{"formula": "calcium molybdenum oxide (CaMoO4)", "sg": "I41/a", "case": "(001) surface plane, 8.3 Å film", "xc": "r2SCAN", "γ_surf [J/m^2]": 0.6}
{"formula": "ordered Ta0.5Nb0.5P (010)", "sg": "Pc", "case": "9.4 Å film", "xc": "PBEsol", "γ_surf [J/m^2]": 2.6}
{"formula": "Zn3S2Se (100)", "sg": "Imm2", "case": "5.8 Å film", "xc": "MACE-MPA-0 (machine-learned potential)", "γ_surf [J/m^2]": 0.4}
{"formula": "tantalum nitride (Ta4N5)", "sg": "I4/m", "case": "(001) surface plane, 6.4 Å film", "xc": "SevenNet-0 (machine-learned potential)", "γ_surf [J/m^2]": 1.3}
{"formula": "In4GaP3Sb2", "sg": "R3m", "case": "(11-20) surface, 6.4 Å film", "xc": "PET-MAD-S 1.6 (machine-learned potential)", "γ_surf [J/m^2]": 0.5}
{"formula": "TiWN2", "sg": "P-6m2", "case": "(11-20) surface, 5.7 Å film", "xc": "PBEsol", "γ_surf [J/m^2]": 3.2}
{"formula": "Heusler GaMnCo2 (110)", "sg": "Fm-3m", "case": "8.0 Å film", "xc": "r2SCAN", "remark": "doubtful: it includes the strain energy of another functional's geometry", "γ_surf [J/m^2]": 2.2}
{"formula": "scandium cobalt silicide (ScCoSi)", "sg": "Pnma", "case": "(010) surface plane, 6.0 Å film", "xc": "MACE-MPA-0 (machine-learned potential)", "γ_surf [J/m^2]": 2.0}
{"formula": "double perovskite InNaCs2Cl6 (110)", "case": "7.4 Å film", "xc": "r2SCAN", "γ_surf [J/m^2]": 0.2}
{"formula": "Si2P2S (010)", "sg": "Cmc21", "case": "9.4 Å film", "xc": "PBEsol", "γ_surf [J/m^2]": 0.7}
{"formula": "Ti-Pd compound Ti2Pd3", "sg": "Cmcm", "case": "(001) surface plane, 9.1 Å film", "xc": "PBE", "remark": "doubtful: it includes the strain energy of another functional's geometry", "γ_surf [J/m^2]": 1.6}
{"formula": "GeSiCSn (11-20)", "sg": "P3m1", "case": "7.5 Å film", "xc": "PBE", "γ_surf [J/m^2]": 0.8}